KCuTe (space group No. 187), K_i^{0}, 24-atom simulation cell, with respect to the elemental phases by PET-OMat-S (machine-learned potential) → energy of formation 1.28 eV